First-principles data

compound	space group	system	theory	CRTA Seebeck coefficient α at nh = 10¹⁹ cm⁻³ and T = 600 K [uV/K]	m*_cond (10¹⁹ holes/cm³, 600 K) [m_0]	Nv*K* (p-type, 10¹⁹ cm⁻³, 600 K)	power factor S²σ at optimal hole doping at 600 K for a relaxation time of 10 fs [μW/(cm K²)]	peak thermoelectric power factor (PF) for holes along the most favourable axis at 600 K with a constant relaxation time of 10 fs [μW/(cm K²)]	p-type PF_best/PF_worst at 600 K and the optimal doping for the best axis
SnS	P41212	temperature: 600, bands: hse06, doping: 19	Boltzmann transport at a constant relaxation time (r²SCAN's bands fitted to HSE06's, with spin-orbit coupling)	407	0.55	3.1	25.2	32.5	3.0
ordered HgW1.5Mo0.5Se3S	No. 164	temperature: 600, bands: hse06, doping: 19	Boltzmann transport at a constant relaxation time (r²SCAN's bands fitted to HSE06's, with spin-orbit coupling)	378	0.47	2.9	25.1	37.8	1000
Pd5As2Se8	No. 15	temperature: 600, bands: hse06, doping: 19	Boltzmann transport at a constant relaxation time (r²SCAN's bands fitted to HSE06's, with spin-orbit coupling)	463	2.69	0.6	9.2	15.0	25.8
KGa5Te8	P2	temperature: 600, bands: hse06, doping: 19	Boltzmann transport at a constant relaxation time (r²SCAN's bands fitted to HSE06's, with spin-orbit coupling)	479	0.95	3.2	34.7	52.2	102.7
Bi2Te3	Fddd	temperature: 600, bands: hse06, doping: 19	Boltzmann transport at a constant relaxation time (r²SCAN's bands fitted to HSE06's, with spin-orbit coupling)	10	1.43	1.3	17.3	26.7	2.2
Na2ZnPbSn4	No. 1	temperature: 600, bands: hse06, doping: 19	Boltzmann transport at a constant relaxation time (r²SCAN's bands fitted to HSE06's, with spin-orbit coupling)	363	0.38	3.7	28.7	46.4	2.5
Cu3Au3Ta2Te8	No. 160	temperature: 600, bands: hse06, doping: 19	Boltzmann transport at a constant relaxation time (r²SCAN's bands fitted to HSE06's, with spin-orbit coupling)	354	0.52	1.9	18.2	20.0	1.4
InSiTe3	R-3	temperature: 600, bands: hse06, doping: 19	Boltzmann transport at a constant relaxation time (r²SCAN's bands fitted to HSE06's, with spin-orbit coupling)	403	0.58	2.7	28.8	32.4	1.3